Calculated properties

Within HSE06 on r²SCAN geometries, a Ga atom (bonded to 4 O at 1.80 to 1.89 Å) in amorphous InGaZnO4 (cooled at 3 K/ps) (defect-free, quenched sample 8) (remark: such values missed their lab check; a learned potential made the glass; the sign means little, as η is near 1) is found to have a quadrupole coupling C_Q of ⁷¹Ga of -15.4 MHz.